DFT results

DFT (r2SCAN) gives the (210) surface of Y3ZnN [Pm-3m] (ending in half a plane of YZn over Y2N) a Δz of surface Zn (positive away from the slab center) of -0.53 Å and a Δz of surface Y (positive away from the slab center) of -0.20 Å.
DFT (r2SCAN) gives a (0001) slab of dysprosium nickel phosphide (DyNiP) [P6_3/mmc, #194] (outermost layer half a layer of Dy, subsurface Ni) a Δz of surface Dy (positive away from the slab center) of -0.35 Å.
DFT (r2SCAN) predicts that a (11-20) slab of magnesium cadmium sulfide (Mg4CdS5) [P3m1, #156] (outermost layer Mg4CdS5, subsurface Mg4CdS5) has a Δz of surface Mg (positive away from the slab center) of -0.39 Å and a Δz of surface Cd (positive away from the slab center) of -0.30 Å.
DFT (r2SCAN) gives a (1 0 0) slab of Mg-Rh-Pd compound Mg4RhPd [P4/mmm, #123] (outermost layer half a layer of Mg2Rh, subsurface Mg2Pd) a Δz of surface Mg (positive away from the slab center) of 0.17 Å and a Δz of surface Rh (positive away from the slab center) of -0.31 Å.